{"compound": "TiMo2Ta3Nb6", "space_group": "Immm", "method": "r2SCAN", "electronic DOS in a window of about ±0.4 eV centered on the Fermi energy [states/eV per atom]": 1.182, "mixing enthalpy with respect to Immm Nb6Mo5Ti and Immm Nb6Ta5Ti [meV/atom]": 6.696}
{"compound": "Sc2TaNbO8", "space_group": "P2", "method": "HSEsol", "computed largest eigenvalue gap in the neighborhood of the Fermi level [eV]": 5.265, "computed energy of the lowest unoccupied state relative to the highest occupied state [eV]": 5.265}
{"compound": "Ir5Sn7", "space_group": "I4mm", "system": "Bi substituting for Sn (site 1 of 3), 1 in 21", "method": "HSE06", "electronic DOS in a window of about ±0.4 eV centered on the Fermi energy [states/eV per atom]": 0.244}
{"compound": "TlMoOCl4", "system": "substitutional P on the O site in a sheet, 1 in every 4 substituted", "method": "HSE03", "CBM depth below vacuum [eV]": 5.36}